Computed values

When the Cu + I system (two neutral atoms in free space) (lowest electronic state obtained, classical binary collision, repulsive part of the potential only, copper on iodine at rest, incident energy in the lab frame) is calculated with scalar-relativistic r2SCAN (remark: not checked against measurements), the nuclear stopping cross section at 150 eV is 288 eV Å², the nuclear stopping cross section at 450 eV is 562 eV Å², the nuclear stopping cross section at 1501 eV is 1050 eV Å² and the nuclear stopping cross section at 4502 eV is 1670 eV Å².

We ran HSE06 hybrid DFT on Y5Ru2 in C2/c (relaxed using the r2SCAN functional, b the shortest axis and a the longest) and found that its vF (Fermi-surface average) is 2.61 ×10⁵ m/s.

When the tungsten interstitial (W_i) in Ni2Al3 in P-3m1 is calculated with r2SCAN meta-GGA, the ΔV_rel, 180-site supercell is 10.3 Å3, the minimum interatomic distance between the defect atom and Al is 2.56 Å and the Bader charge on the W point-defect atom is -2.89 e.

When a surface Co atom (bonded to 9 Co, and to Ga of the adsorbate; level with the adsorbate-free surface's top heavy atom; one of 3 alike) beside reacted GaEt3 (split into C4H10Ga (on Co) and C2H5 (on Co)) on bare Co(0001) (coverage 1.19 per nm²) is calculated with RPBE ΔSCF on r2SCAN+rVV10 geometries (remark: its lab check passed, but had no case like this; its calibration, in a metal, may not carry over; other products may be lower; about the mean of a spin-split line), the Co 2p3/2 binding energy (referenced to the Fermi level, calibrated to one measured line) is 778.16 eV.

When a niobium–hydrogen defect pair (Nb_Mo–H_i) in 2H-molybdenum disulfide (2H polytype, at the measured lattice, charge 0, Cs symmetry, atom: the defect's H, with 1 S as neighbours) is calculated with r2SCAN meta-GGA (remark: the structure may be metastable in r2SCAN), the largest eigenvalue of the on-site force-constant matrix (all other atoms held fixed) is 22.3 eV/Å², the on-site IFC (intermediate axis, other atoms fixed) is 0.93 eV/Å², the smallest eigenvalue of the on-site force-constant matrix with all other atoms held fixed is 0.70 eV/Å² and the ΔZPE (H − D, harmonic approximation) is 60 meV.

When gaseous AlMe2(NH3) (name: amminedimethylaluminium) is calculated with binary-encounter-Bethe (BEB) theory on Hartree-Fock orbitals with an ωB97M-V threshold (remark: not checked against measurements), the total cross section for ionization by electron impact at 50 eV is 13.1 Å², the total cross section for ionization by electron impact at 70 eV is 13.3 Å², the total cross section for ionization by electron impact at 100 eV is 12.5 Å², the total cross section for ionization by electron impact at 200 eV is 9.51 Å², the total cross section for ionization by electron impact at 500 eV is 5.40 Å² and the total cross section for ionization by electron impact at 1000 eV is 3.23 Å².

When an ordered monolayer of the amine C6H7N (R-NH2 → RNH2*, R = phenyl) on clean anatase TiO2(101) surface (2.58 molecules per square nanometre, with 1 in the computational cell) is calculated with optB88-vdW on rev-vdW-DF2 geometries (remark: this kind of calculation missed its lab check; such changes were mostly too negative), the work function shift relative to the uncoated surface, from the vacuum potential step in the absence of band bending is -1.49 eV.

We ran r2SCAN-D4/SMD//B3LYP-D4 on the aqueous cleavage of the Ge-O bond of Ge(OH)2F-OGe(OH)3 (a cluster model of GeO2) by F⁻ (3 further explicit waters, etchant at 1 mol/L, associative path) (remark: this method missed its lab check; the change with temperature is unreliable) and found that its log10 of the reaction rate per bond in 1/s from the Eyring equation at 80 °C with 1 M etchant is 6.7.

We ran transition-state theory on HSE06-D3(BJ)//r2SCAN+rVV10 with a CCSD(T) cluster correction on the reaction Cl* + H* → HCl(g) (recombinative desorption) at neighbouring atoms of two dimers in one row (Si-Cl and Si-H) on otherwise H-covered Si0.75Ge0.25(001)-2×1 (2.41 nm² cell) (remark: r2SCAN+rVV10 missed its lab check on barriers; a lower path may exist; one random arrangement of the alloy; the saddle may be that of another motion) and found that its log k (base 10, s⁻¹), 400 °C is -9.7, its log k (base 10, s⁻¹), 600 °C is -4.1, its log k (base 10, s⁻¹), 800 °C is -0.6 and its log k (base 10, s⁻¹), 1000 °C is 1.8.

We ran r2SCAN+rVV10 on the reaction Cl* + H* → HCl(g) (recombinative desorption) at the two atoms of the upper terrace's last dimer (Si-Cl and Si-H) on rebonded SB step model of otherwise clean Si(001)-(2 × 1) (4.73 nm² surface cell) (remark: not checked against measurements; other bonds change too; the steps were kept buckled, though a level form with spins is lower in some methods) and found that its ΔE_rxn (separated products) is 2.80 eV.

When the reaction Si-C + NH3 → Si-NH2 + H-C of one molecule with one Si-C bond in hydrogenated amorphous silicon carbide (SiC:H) with 42% H (modelled as Si40C44H60) (mean over 3 typical bonds) is calculated with r2SCAN on r2SCAN+rVV10 geometries (remark: the same calculation in r2SCAN+rVV10 missed its lab check on reaction energies; the glass is a bond-switching model), the product-state energy with the free molecule plus empty glass as the zero of energy (negative = more stable) is 2.07 eV.

When silicon on the hafnium sublattice at the 90-degree head-to-tail (011) domain wall in Pca21-phase Hf0.5Zr0.5O2 (a twin that exchanges b and c, by the operation (a,c,b), cations ordered in planes that alternate along a, charge 0, defect at (0, 0, 0) of the non-polar parent's cell, one defect per 75 Å² of wall) is calculated with r2SCAN+rVV10 (remark: not checked against measurements), the abs(ΔE) between the two domains is 0.000 eV.

When the surface dissociation step H2(ad) → 2 H(ad) on rhodium(111) is calculated with r2SCAN+rVV10//rev-vdW-DF2 (remark: not checked against measurements; the slab's lower magnetic state isn't used), the reaction energy with each species adsorbed separately is -0.62 eV.

When the gas-phase silylation reaction Pt(CH3)2(CO)2 + SiH4 → Pt(SiH3)(CH3)(CO)2 + CH4 is calculated with PBE0-D3(BJ)//ωB97X-D3(BJ) (remark: not checked against measurements), the enthalpy change at 298 K from the separated reactants to the singlet activated complex of step 2 of 2 is 85.1 kJ mol⁻¹.

When an extra Mo atom in organosilicate glass (SiCOH) with one methyl group to each Si (charge +2, mean over cells' lowest sites) is calculated with r2SCAN meta-GGA (remark: this method missed its lab check; the glass is a bond-switching model), the nearest-neighbor distance of Mo is 2.15 Å.

When the HF-mediated splitting of the Ti–O bond in the Ti(OH)3-OSi(OH)3 cluster model of titanium silicate in aqueous media (with 3 extra explicit water molecules and 1 M etchant, route where the new group first attaches to the metal) is calculated with ωB97M-V/SMD//B3LYP-D4 (remark: this method missed its lab check; includes the metal's uptake of water; the metal may hold too few waters; forms with a further bridge, which can be much lower, were left out), the electronic energy change from the isolated reactants to the product complex is -74.3 kJ mol⁻¹.